1. tetragonal Zn2HgMgTe4 in #115: SevenNet-l3i5 (machine-learned potential) enthalpy of formation -0.50 eV/atom
2. rhombohedral Be3Mg2STe4 in #160: r2SCAN+SOC average electron effective mass 0.32 mₑ
3. Cs2SeF2Cl4 in I4/mmm: PBEsol V/N 28.2 Å3/atom
4. tetragonal Sn3Ge2C in #119, ε_[001] = +2%, uniaxial: PBEsol electronic density of states near the Fermi level (within about 0.2 eV) 0.184 states/eV per atom, E_strained − E_unstrained 2.091 meV atom⁻¹, axial stress under uniaxial loading (tensile positive) 1.416 GPa